Simulation summary

amorphous InGaZnO4 quenched at 3 K/ps, O atom (bonded to 1 In, 2 Ga and 1 Zn at 1.86 to 2.56 Å), sample 3, generated by quenching, no defect introduced / LAK on r2SCAN geometries (remark: such values missed their lab check; a learned potential made the glass) / electric quadrupole coupling constant C_Q of the O-17 nucleus: -3.02 MHz
In-Ga-Zn oxide (amorphous, 2:1:1 metal atomic ratio), O atom (bonded to 2 In and 1 Ga; 3.91 Å from the defect) at interstitial H (charge -1; as H on metal; nearest metals Zn at 1.6 Å, Ga at 1.8 Å, In at 3.0 Å, In at 3.2 Å and Zn at 3.3 Å) / LAK on r2SCAN geometries (remark: such values missed their lab check; a learned potential made the glass; usually not the lowest form at this charge) / electric quadrupole coupling constant C_Q of the O-17 nucleus: 4.92 MHz
In-Ga-Zn oxide (amorphous, 2:2:1 metal atomic ratio), O atom (bonded to 1 In, 2 Ga and 1 Zn; 3.29 Å from the defect) at interstitial H (charge -1; as H on metal; nearest metals Zn at 1.6 Å, In at 2.0 Å, In at 3.3 Å, Ga at 3.4 Å and In at 3.6 Å) / LAK on r2SCAN geometries (remark: such values missed their lab check; a learned potential made the glass; usually not the lowest form at this charge; includes a lasting rearrangement of the glass) / electric quadrupole coupling constant C_Q of the O-17 nucleus: 2.84 MHz
In-Ga-Zn oxide (amorphous, 4:2:3 metal atomic ratio), O atom (bonded to 3 In and 1 Ga; 3.00 Å from the defect) at an O vacancy (charge +2; the missing O was bonded to 2 In and 1 Ga; nearest metals In at 2.3 Å, In at 2.3 Å, Ga at 2.4 Å, Zn at 2.6 Å and Zn at 3.4 Å) / r2SCAN (remark: such values missed their lab check; a learned potential made the glass) / electric quadrupole coupling constant C_Q of the O-17 nucleus: 2.39 MHz / ηQ: 0.71
am-Ga2O3, O atom (bonded to 3 Ga at 1.81 to 2.06 Å), sample 1, generated by quenching, no defect introduced / HSE06 on r2SCAN geometries (remark: such values missed their lab check; a learned potential made the glass) / electric quadrupole coupling constant C_Q of the O-17 nucleus: 5.61 MHz
In-Ga-Zn oxide (amorphous, 1:3:6 metal atomic ratio), O atom (bonded to 2 Ga and 1 Zn; to 2 Ga and 2 Zn without the defect; 2.81 Å from the defect) at an O vacancy holding two H (charge +2; as one H on metal and a hydroxyl; the missing O was bonded to 1 In, 1 Ga and 1 Zn; nearest metals Ga at 2.1 Å, Zn at 2.5 Å, In at 2.7 Å, Zn at 3.3 Å and Ga at 3.5 Å) / HSE06 on r2SCAN geometries (remark: such values missed their lab check; a learned potential made the glass) / electric quadrupole coupling constant C_Q of the O-17 nucleus: 3.78 MHz
In-Ga-Zn oxide (amorphous, 5:1:6 metal atomic ratio), O atom (bonded to 3 In and 1 Zn; 2.18 Å from the defect) at interstitial H (charge +1; as a hydroxyl; nearest metals Zn at 2.2 Å, Zn at 2.5 Å, In at 2.6 Å, In at 2.7 Å and Ga at 2.9 Å) / r2SCAN (remark: such values missed their lab check; a learned potential made the glass) / electric quadrupole coupling constant C_Q of the O-17 nucleus: 3.84 MHz / ηQ: 0.56
In-Ga-Zn oxide (amorphous, 2:1:2 metal atomic ratio), O atom (bonded to 4 In at 2.08 to 2.46 Å), sample 1, generated by quenching, no defect introduced / r2SCAN with semicore states (remark: such values missed their lab check; a learned potential made the glass) / electric quadrupole coupling constant C_Q of the O-17 nucleus: -3.30 MHz
In-Ga-Zn oxide (amorphous, 4:1:1 metal atomic ratio), O atom (bonded to 4 In at 2.09 to 2.46 Å), sample 3, generated by quenching, no defect introduced / r2SCAN (remark: such values missed their lab check; a learned potential made the glass) / electric quadrupole coupling constant C_Q of the O-17 nucleus: 3.66 MHz / ηQ: 0.45
In-Ga-Zn oxide (amorphous, 3:1:1 metal atomic ratio), O atom (bonded to 1 In, 1 Ga and 2 Zn; 3.15 Å from the defect) at interstitial H (charge -1; as H on metal; nearest metals In at 1.9 Å, In at 2.1 Å, In at 2.9 Å, In at 3.2 Å and In at 3.7 Å) / HSE06 on r2SCAN geometries (remark: such values missed their lab check; a learned potential made the glass; usually not the lowest form at this charge; includes a lasting rearrangement of the glass; the sign means little, as η is near 1) / electric quadrupole coupling constant C_Q of the O-17 nucleus: -2.58 MHz
In-Zn-O in the amorphous phase (In:Zn at. ratio 1:3), O atom (bonded to 1 In and 3 Zn at 1.97 to 2.46 Å), sample 1, generated by quenching, no defect introduced / HSE06 on r2SCAN geometries (remark: such values missed their lab check; a learned potential made the glass) / electric quadrupole coupling constant C_Q of the O-17 nucleus: 4.58 MHz
In-Ga-Zn oxide (amorphous, 2:1:3 metal atomic ratio), O atom (bonded to 2 In and 1 Zn; 1.54 Å from the defect) at interstitial H (charge +1; as a hydroxyl; nearest metals Zn at 2.4 Å, Zn at 2.4 Å, In at 2.7 Å, In at 2.8 Å and In at 2.8 Å) / HSE06 on r2SCAN geometries (remark: such values missed their lab check; a learned potential made the glass) / electric quadrupole coupling constant C_Q of the O-17 nucleus: 4.40 MHz
In-Ga-Zn oxide (amorphous, 1:1:2 metal atomic ratio), O atom (bonded to 2 Ga and 1 Zn; 3.41 Å from the defect) at an O vacancy (charge +2; the missing O was bonded to 2 Ga and 1 Zn; nearest metals Ga at 2.1 Å, Zn at 2.4 Å, Zn at 3.1 Å, Ga at 3.2 Å and Zn at 3.5 Å) / HSE06 on r2SCAN geometries (remark: such values missed their lab check; a learned potential made the glass) / electric quadrupole coupling constant C_Q of the O-17 nucleus: 5.79 MHz
In-Ga-Zn oxide (amorphous, 1:4:1 metal atomic ratio), O atom (bonded to 1 In, 1 Ga and 2 Zn at 1.84 to 2.17 Å), sample 1, generated by quenching, no defect introduced / r2SCAN with semicore states (remark: such values missed their lab check; a learned potential made the glass) / electric quadrupole coupling constant C_Q of the O-17 nucleus: -3.25 MHz
In-Ga-Zn oxide (amorphous, 1:2:1 metal atomic ratio), O atom (bonded to 2 In and 1 Ga at 1.86 to 2.17 Å), sample 3, generated by quenching, no defect introduced / HSE06 on r2SCAN geometries (remark: such values missed their lab check; a learned potential made the glass) / electric quadrupole coupling constant C_Q of the O-17 nucleus: 3.89 MHz
amorphous In-Ga-Zn oxide (In:Ga:Zn = 3:2:1), O atom (bonded to 3 Ga; 1.75 Å from the defect) at interstitial H (charge +1; as a hydroxyl; nearest metals In at 2.4 Å, In at 2.6 Å, Ga at 2.6 Å, Ga at 2.6 Å and Zn at 2.7 Å) / LAK on r2SCAN geometries (remark: such values missed their lab check; a learned potential made the glass) / electric quadrupole coupling constant C_Q of the O-17 nucleus: 4.53 MHz
In-Zn-O in the amorphous phase (In:Zn at. ratio 2:1), O atom (bonded to 1 In and 3 Zn; 3.73 Å from the defect) at interstitial H (charge -1; as a hydroxyl; nearest metals Zn at 2.3 Å, Zn at 2.5 Å, In at 2.7 Å, In at 2.9 Å and In at 2.9 Å) / LAK on r2SCAN geometries (remark: such values missed their lab check; a learned potential made the glass; it may ionize in a larger cell; metals trap two of the electrons, and in HSE06 such forms are almost never as stable as charge +1; includes a lasting rearrangement of the glass) / electric quadrupole coupling constant C_Q of the O-17 nucleus: -1.23 MHz
amorphous In-Zn oxide (In:Zn = 1:1), O atom (bonded to 1 In and 3 Zn; 3.27 Å from the defect) at an O vacancy (charge 0; the missing O was bonded to 1 In and 3 Zn; nearest metals Zn at 1.4 Å, Zn at 1.8 Å, Zn at 1.9 Å, In at 2.3 Å and Zn at 3.0 Å) / LAK on r2SCAN geometries (remark: such values missed their lab check; a learned potential made the glass) / electric quadrupole coupling constant C_Q of the O-17 nucleus: -2.03 MHz
In-Ga-Zn oxide (amorphous, 3:1:2 metal atomic ratio), O atom (of a hydroxyl; neighbours In at 2.13 Å (which has 5 O), In at 2.16 Å (6 O); H at 0.973 Å; 0.97 Å from the defect) at interstitial H (charge +1; as a hydroxyl; nearest metals In at 2.6 Å, In at 2.7 Å, Ga at 2.9 Å, In at 3.0 Å and Ga at 3.1 Å) / r2SCAN (remark: such values missed their lab check; a learned potential made the glass) / electric quadrupole coupling constant C_Q of the O-17 nucleus: -6.27 MHz / ηQ: 0.53
In-Zn-O in the amorphous phase (In:Zn at. ratio 5:1), O atom (bonded to 3 In and 1 Zn; 3.80 Å from the defect) at interstitial H (charge +1; as a hydroxyl; nearest metals In at 2.6 Å, In at 2.7 Å, In at 2.9 Å, In at 3.0 Å and In at 3.2 Å) / HSE06 on r2SCAN geometries (remark: such values missed their lab check; a learned potential made the glass) / electric quadrupole coupling constant C_Q of the O-17 nucleus: -2.28 MHz
In-Ga-Zn oxide (amorphous, 1:1:4 metal atomic ratio), O atom (bonded to 1 In, 1 Ga and 1 Zn; 3.27 Å from the defect) at interstitial H (charge +1; as a hydroxyl; nearest metals Zn at 2.3 Å, Ga at 2.4 Å, Ga at 2.7 Å, Zn at 2.8 Å and Zn at 3.2 Å) / r2SCAN (remark: such values missed their lab check; a learned potential made the glass; includes a lasting rearrangement of the glass) / electric quadrupole coupling constant C_Q of the O-17 nucleus: 5.60 MHz / ηQ: 0.09